At the r2SCAN+U level, K4Cu4OCl10 (C2/c, No. 15) shows a K 3p PDOS per atom integrated over occupied states of 6.0, an occupied K 3p band center relative to the valence band maximum of -11.89 eV, a Cu 3d PDOS per atom integrated over occupied states of 9.3, an occupied Cu 3d band center relative to the valence band maximum of -3.35 eV, an O 2p PDOS per atom integrated over occupied states of 5.1 and an occupied O 2p band center relative to the valence band maximum of -3.33 eV.

At the r2SCAN+rVV10 level, MgCr2Te4 (Fd-3m) shows a ⟨q_Bader⟩(Mg) of 1.59 e, a ⟨q_Bader⟩(Cr) of 1.06 e and a ⟨q_Bader⟩(Te) of -0.93 e.

At the r2SCAN level, Nb2Ru5Si (Pbam, No. 55) shows an EFG tensor eigenvalue Vzz for Nb of -2.16 ×10²¹ V/m², a ηQ(Nb) of 0.45, a Nb quadrupolar coupling constant CQ (absolute value) of 16.7 MHz, a highest nuclear quadrupole resonance frequency of niobium of 2.74 MHz, an EFG tensor eigenvalue Vzz for Si of 2.38 ×10²¹ V/m² and a ηQ(Si) of 0.50.

At the r2SCAN+rVV10 level, Y6RuTe5 (C2/m, No. 12) shows a ⟨q_Bader⟩(Y) of 1.66 e, a ⟨q_Bader⟩(Ru) of -2.85 e and a ⟨q_Bader⟩(Te) of -1.42 e.

According to r2SCAN+rVV10 shifted to the HSE06 gap, Tl3La2TbS6 (C2/m, No. 12) has a zero-frequency electronic refractive index of 2.54, an optical dielectric constant of 6.46, an index of refraction at 589 nm of 2.72, a long-wavelength birefringence of 0.025, a Δn at 589 nm of 0.033 and a direct absorption edge (α = 1 μm⁻¹) of 3.25 eV.

At the r2SCAN level, CsSr(N3)3 (C2/c, No. 15) shows a B/G of 1.75, a longitudinal acoustic velocity of 3.95 km/s, a transverse acoustic velocity of 2.25 km/s, an average acoustic velocity of 2.50 km/s, a Debye temp. of 291 K and a minimum lattice thermal conductivity of 0.72 W m-1 K-1.

According to r2SCAN, CaIrSn (Pnma, No. 62) has a ħω_p (intraband, unscreened) of 4.00 eV, a minimum Drude plasma frequency over polarization directions of 3.34 eV, a lowest-energy plasmon of 13.34 eV, a plasmonic quality factor −ε1/ε2 at 633 nm of 0.34, a fraction of incident sunlight absorbed by an opaque specimen of 41 % and a T_vis of a 10 nm film of 32 %.

At the HSE06 level, SrAlO(BO3) (Pccn, No. 56) shows a theoretical band-gap energy of 6.04 eV.

At the r2SCAN+rVV10 level, K8Sb2Se (Immm, No. 71) shows an EFG tensor eigenvalue Vzz for Sb of -6.11 ×10²¹ V/m², a ηQ(Sb) of 0.16, a Sb quadrupolar coupling constant CQ (absolute value) of 80.3 MHz, a highest nuclear quadrupole resonance frequency of antimony of 24.0 MHz, an EFG tensor eigenvalue Vzz for Se of 7.08 ×10²¹ V/m² and a ηQ(Se) of 0.20.

At the r2SCAN level, La3Ru2Zn9 (Immm, No. 71) shows a shortest Zn–Zn bond length of 2.54 Å, a minimum ruthenium–zinc bond distance d_min of 2.60 Å, a minimum lanthanum–ruthenium bond distance d_min of 2.89 Å and a minimum lanthanum–zinc bond distance d_min of 3.08 Å.

At the r2SCAN level, Na3CrTi2S6 (C2/m) shows a chromium site moment of 2.64 Bohr magnetons and a titanium site moment of -0.72 Bohr magnetons.

At the r2SCAN level, Ca2Pd3CuSn4 (P-4m2) shows an intraband plasma frequency of 5.15 eV, an RMS Fermi velocity of 7.17 ×10⁵ m/s, a ρ0λ product of 13.7 ×10⁻¹⁶ Ω m², a ħω_p,min of 3.70 eV, a largest principal plasma frequency of 5.74 eV and a resistivity × MFP along the best axis of 10.9 ×10⁻¹⁶ Ω m².

According to r2SCAN, Sr2InN2 (Cmce, No. 64) has a μ_0M_s of 0.037 T and a P(EF) of -33 %.

According to r2SCAN+U, TlIn2UI6 (R3, No. 146) has a mean Tl Bader volume of 34.6 Å^3, a mean In Bader volume of 34.3 Å^3, a mean U Bader volume of 24.7 Å^3 and a mean I Bader volume of 54.2 Å^3.

According to r2SCAN, FeCoNiZn (F-43m) has an iron site moment of 3.06 Bohr magnetons, a cobalt site moment of 1.66 Bohr magnetons, a nickel site moment of 0.68 Bohr magnetons and a zinc site moment of -0.06 Bohr magnetons.

According to r2SCAN+rVV10, Tl5LaCl8 (I-4, No. 82) has a ⟨q_Bader⟩(Tl) of 0.74 e, a ⟨q_Bader⟩(La) of 2.12 e and a ⟨q_Bader⟩(Cl) of -0.73 e.

At the r2SCAN level, HfGa3Al2 (Cmmm, No. 65) shows an intraband plasma frequency of 5.61 eV, an RMS Fermi velocity of 7.10 ×10⁵ m/s, a ρ0λ product of 12.2 ×10⁻¹⁶ Ω m², a ħω_p,min of 4.93 eV, a largest principal plasma frequency of 6.24 eV and a resistivity × MFP along the best axis of 9.61 ×10⁻¹⁶ Ω m².

At the r2SCAN level, Sc5Si2Se2 (Cmce) shows an EFG tensor eigenvalue Vzz for Si of 2.66 ×10²¹ V/m², a ηQ(Si) of 0.00, an EFG tensor eigenvalue Vzz for Se of -1.61 ×10²¹ V/m² and a ηQ(Se) of 0.48.

According to r2SCAN+rVV10, Mn2Se2S (R-3m) has a stiffness coefficient c11 of 111 GPa, a stiffness coefficient c12 of 36.3 GPa, a stiffness coefficient c13 of 23.2 GPa, a stiffness coefficient c33 of 42.0 GPa, a stiffness coefficient c44 of 12.1 GPa and a stiffness coefficient c14 of -3.3 GPa.

At the r2SCAN level, RaNb5O8 (P4/m, No. 83) shows a volume-normalised absorption cross-section of a small spherical particle in water over 400–700 nm of 16 μm²/μm³ and a volume-normalised absorption cross-section of a small spherical particle in water over 700–1350 nm of 4.0 μm²/μm³.

At the r2SCAN level, Zn2TaN3 (Cmc21) shows a hole effective mass along the a axis of 1.1 m₀, a mh* along c of 2.0 m₀ and a mh* along b of 3.8 m₀.

At the r2SCAN level, CuAuGa (P4_2/mmc, No. 131) shows an absorptive part of the interband relative permittivity at 0.5 eV of 22, an absorptive part of the interband relative permittivity at 0.75 eV of 32, an absorptive part of the interband relative permittivity at 1 eV of 35, an absorptive part of the interband relative permittivity at 1.25 eV of 30, an absorptive part of the interband relative permittivity at 1.5 eV of 20 and an absorptive part of the interband relative permittivity at 2 eV of 23.

According to r2SCAN+rVV10, K2TeCl5 (Cmcm, No. 63) has a ħω_p (intraband, unscreened) of 2.27 eV, a minimum Drude plasma frequency over polarization directions of 0.02 eV, a lowest-energy plasmon of 2.52 eV, an interband threshold energy Eib of 8.21 eV, an energy width of the transparent range above the plasmon of 5.69 eV and a fraction of incident sunlight absorbed by an opaque specimen of 68 %.

At the r2SCAN level, KRuF6 (R-3m) shows a B0 of 22 GPa.

According to r2SCAN shifted to the HSE06 gap, InAl11O17 (P63/mmc) has a direct absorption edge (α = 1 μm⁻¹) of 4.80 eV, a theoretical absorption threshold measured from the band-gap energy of 0.06 eV, a direct absorption edge (α = 10 μm⁻¹) of 4.82 eV, an optical absorption coefficient for vertical transitions at a wavelength of 589 nm of 0.00 per μm and a limiting efficiency of a 0.5-micrometre-thick solar cell based on the direct absorption spectrum of 0.0 %.

At the r2SCAN+rVV10 level, NH4Sn(HPO4)F (Pnma, No. 62) shows an EFG tensor eigenvalue Vzz for N of -0.46 ×10²¹ V/m², a ηQ(N) of 0.91, a N quadrupolar coupling constant CQ (absolute value) of 0.225 MHz, a highest nuclear quadrupole resonance frequency of nitrogen of 0.220 MHz, an EFG tensor eigenvalue Vzz for Sn of -26.0 ×10²¹ V/m² and a ηQ(Sn) of 0.06.

According to r2SCAN, Sr3Ni7N4 (Immm) has a mean Sr Bader volume of 18.8 Å^3, a mean Ni Bader volume of 16.8 Å^3 and a mean N Bader volume of 11.6 Å^3.

At the r2SCAN level, ordered Hf0.75Zr0.25Al2 (R3m, No. 160) shows a ρ × λ (worst axis) of 55.1 ×10⁻¹⁶ Ω m².

At the r2SCAN level, LaAl2 (P6/mmm) shows a ⟨q_Bader⟩(La) of 1.39 e and a ⟨q_Bader⟩(Al) of -0.70 e.

At the r2SCAN level, La6Zn5Si (Cmmm, No. 65) shows a ΔHf of -0.39 eV per atom.

At the r2SCAN level, Tm2RuB6 (Pbam, No. 55) shows an EFG tensor eigenvalue Vzz for Ru of -3.13 ×10²¹ V/m², a ηQ(Ru) of 0.09, a Ru quadrupolar coupling constant CQ (absolute value) of 34.9 MHz and a highest nuclear quadrupole resonance frequency of ruthenium of 10.4 MHz.

According to r2SCAN, rutile tantalum dioxide has a shear elastic modulus of 114 GPa, a modulus of elasticity in tension of 301 GPa, a Poisson's ratio of 0.32, a calculated density of 10.1 g/cm3, a bulk modulus of 274 GPa and a universal anisotropy index A^U of 1.9. Measurements on TaO2 (P42/mnm) find a density of 10 g/cm³ (tetragonal, 298 K).